DFT results

Within r2SCAN, the (100) surface of Hg2ZnS3 in Cmc21 is found to have a surface energy γ of 0.2 J/m^2.
A (100) slab of potassium trithiostannate in P-1 was studied in r2SCAN, where its surface energy γ equals 0.2 J/m^2.
Within r2SCAN, a (11-20) slab of NaCa3RuO6 in R-3c is found to have a surface energy γ of 1.0 J/m^2.
The (102) surface of Nb4CoSi in P4/mcc (no spin) was studied in r2SCAN, where its surface energy γ equals 2.7 J/m^2.